{"formula": "Ca₂AuAg", "sg": "Fm3̄m, cubic", "case": "neutral gold-site vacancy, relative to the pure elements, supercell of 32 atoms", "xc": "r²SCAN+SOC", "formation enthalpy [eV]": 1.84}
{"formula": "Ca5Mg", "sg": "P-62m", "case": "neutral Mg interstitial, 36-atom cell, Ca-rich", "xc": "PBEsol", "formation enthalpy [eV]": 1.02}
{"formula": "ZrVMn₄", "sg": "F4̄3m, cubic", "case": "neutral vanadium-site vacancy, relative to the pure elements, supercell of 24 atoms", "xc": "r2SCAN", "remark": "doubtful", "formation enthalpy [eV]": 3.88}
{"formula": "ordered Sr₀.₇₅Ca₀.₂₅Ag", "sg": "P4/mmm, tetragonal", "case": "neutral strontium-site vacancy (site 1 of 3), relative to the pure elements, supercell of 32 atoms", "xc": "PBEsol", "formation enthalpy [eV]": 1.54}
{"formula": "NbTi₂C₃", "sg": "P3̄m1, trigonal", "case": "neutral titanium-site vacancy, relative to the pure elements, supercell of 24 atoms", "xc": "OFR2", "remark": "doubtful: it includes the strain energy of another functional's geometry", "formation enthalpy [eV]": 7.70}
{"formula": "YSc₅AlN₇", "sg": "Cm, monoclinic", "case": "neutral scandium-site vacancy (site 3 of 5), relative to the pure elements, supercell of 42 atoms", "xc": "r²SCAN+D3(BJ)-ATM", "formation enthalpy [eV]": 10.16}
{"formula": "Cd₃SSe₂", "sg": "P6₃mc, hexagonal", "case": "neutral cadmium-site vacancy (next to 4 Se), relative to the pure elements, supercell of 48 atoms", "xc": "r2SCAN", "remark": "doubtful", "formation enthalpy [eV]": 3.83}
{"formula": "W₂V₂S₅Se₃", "sg": "P3m1, trigonal", "case": "neutral fluorine interstitial defect, relative to the pure elements, supercell of 36 atoms", "xc": "optB88-vdW", "remark": "doubtful: it includes the strain energy of another functional's geometry", "formation enthalpy [eV]": -1.64}
{"formula": "Zn₃Al₂Te₆", "sg": "R3, rhombohedral", "case": "neutral zinc interstitial, relative to the pure elements, supercell of 33 atoms", "xc": "TM", "remark": "doubtful: it includes the strain energy of another functional's geometry", "formation enthalpy [eV]": 1.17}
{"formula": "Ta₃B₂As", "sg": "P6₃/mmc, hexagonal", "case": "neutral tantalum interstitial, relative to the pure elements, supercell of 36 atoms", "xc": "TM", "remark": "doubtful: it includes the strain energy of another functional's geometry", "formation enthalpy [eV]": 6.59}
{"formula": "PdBiSe", "sg": "P3m1, trigonal", "case": "neutral selenium on the palladium site, relative to the pure elements, supercell of 27 atoms", "xc": "r2SCAN", "formation enthalpy [eV]": 0.65}
{"formula": "Mg3ZrPd4", "sg": "P4/mmm", "case": "neutral Mg vacancy (14-fold site), 32-atom cell, from the pure elements", "xc": "LDA", "remark": "doubtful: it includes the strain energy of another functional's geometry", "formation enthalpy [eV]": 2.78}